Calculated properties

At the MACE-MPA-0 (machine-learned potential) level, vanadium incorporated on the antimony sublattice (3-fold site) in orthorhombic Sb2S3 (1 out of 16) (remark: doubtful: it includes the strain energy of another functional's geometry) shows an energy of substitution of -0.56 eV.
According to GGA-PBEsol, MgHg3ZnTe5 in R3m has a formation energy per atom of -0.32 eV/atom.
At the GGA-PBEsol level, the (110) surface of Rb3TaSe2Po2 in Fmm2 (21.2 Å film) shows an electron affinity χ of 3.33 eV.
According to PET-OMat-S (machine-learned potential), the (110) face of Ga2Mg in I4/mmm, No. 139 (8.6 Å slab) has a specific surface energy of 0.52 J/m².
According to HSE, the (100) surface of Mg4PdAl in I422 (6.7 Å film) has a calculated bandgap energy of 0.00 eV.
According to HSE, TiWZr2Te8 in C2/m, No. 12 has a density of states N(E) averaged over approximately E_F ± 0.4 eV of 0.402 states/eV per atom.
At the HSE level, the Na_Sr defect (15-fold site) in Sn3PtSr3 in P-1, No. 2 (1 out of 12) shows an energy of substitution of 1.39 eV.
At the vdW-DF3-opt2 level, a (110) film of RhPt2Al3 (about 8 Å thick) shows an electron work function of 5.09 eV.
At the HSE level, the (110) face of CuBO2 in I-42d, No. 122 (9.1 Å slab) shows a calculated bandgap energy of 3.18 eV.
According to GGA-PBEsol, the (010) face of Sc2Se3 in P21/m, No. 11 (9.5 Å slab) has an ionization potential of 5.62 eV.
According to PET-OMat-S (machine-learned potential), ZrFe6Ge4 in R-3m, No. 166 (remark: not the ground state) has an elastic modulus C44 of 33.83 GPa, a VRH Poisson's ratio of 0.304, a speed of sound (longitudinal, polycrystalline) of 5.182 km/s, a v_t (polycrystal) of 2.749 km/s and a Θ_D (elastic) of 383.6 K.
At the r²SCAN level, the C_i[0] defect in Zr6CO in R32, No. 155 (32-atom supercell, elemental reference states) shows a ΔE_f of -1.70 eV.
At the r²SCAN level, the (110) face of TaCrC2 in P4/mmm, No. 123 (6.5 Å slab) shows a density of states N(E) averaged over approximately E_F ± 0.2 eV of 0.513 states/eV per atom, a spin polarisation near the Fermi level of 58.42 % and a largest local magnetic moment (spin contribution) of 2.501 Bohr magnetons.
According to r²SCAN, the Al_Ga defect in GaZnSc2 in P4/mmm, No. 123 (1 out of 8) has a density of states N(E) averaged over approximately E_F ± 0.4 eV of 0.580 states/eV per atom.
At the HSE level, the V_Hf[0] defect in RhMoZrHf in P4mm, No. 99 (32-atom supercell, elemental reference states) (remark: doubtful: it includes the strain energy of another functional's geometry) shows a ΔE_f of 4.51 eV.
At the r²SCAN+D3(BJ) level, Sb4STe5 in C2/m shows a formation energy per atom of -0.16 eV/atom.
At the MACE-MPA-0+D3(BJ) (machine-learned potential) level, Al2Mg2Se3Te2 in P-3m1, No. 164 (remark: without LO-TO splitting) shows a highest optical phonon frequency at Γ of 457 cm^-1.
According to PBEsol+D3(BJ), the (11-20) face of SrBaTe2 in R3m, No. 160 (11.7 Å slab) has an ionization potential of 3.89 eV.
At the r²SCAN+rVV10 level, the (10-11) face of Nb10Ge7 in P-31m, No. 162 (8.4 Å slab) shows an electron work function of 3.94 eV.
According to PET-OMat-S (machine-learned potential), the Sb_In defect in B1 InAs (1 out of 27) has an energy of substitution of 0.08 eV.
At the HSE level, the V_O[0] defect (next to 3 Al and 1 Mg) in Al3GaMg2O8 in R3m, No. 160 (56-atom simulation cell) shows a calculated max. energy gap near E_F of 2.934 eV and a calculated HOMO-LUMO energy gap ΔE_HL of 2.619 eV.
At the WC level, the (010) face of SnPbS2 in C2/m, No. 12 (4.1 Å slab) shows an ionization potential of 4.62 eV.
At the HISS level, the (11-20) face of Ta2SrO6 in P-31m, No. 162 (5.3 Å slab) shows a calculated E_g^dir of 6.825 eV. In experiments on bulk Ta2SrO6 (orthorhombic, Pnma), the band gap is 4.4 eV.
According to HSE, the Pt_Ru defect in Ga2Ru2YB in P4/mmm, No. 123 (1 out of 8) has a density of states N(E) averaged over approximately E_F ± 0.4 eV of 0.240 states/eV per atom.